{"compound": "CoNiAl2", "space_group": "Imm2", "method": "MACE-MPA-0 (machine-learned potential)", "remark": "without LO-TO splitting", "highest phonon wavenumber at q = 0 (without LO–TO splitting) [cm⁻¹]": 348}
{"compound": "SnHgSeTe", "space_group": "R3m", "method": "rVV10", "lowest Γ-point phonon frequency excluding acoustic modes (imaginary reported as negative) [cm⁻¹]": 57.38}